Calculated properties

Task: estimate the HSE06 hybrid DFT result for cubic Co₂NiAl intermetallic (Fm3̄m).
Answer: calculated band gap 0.00 eV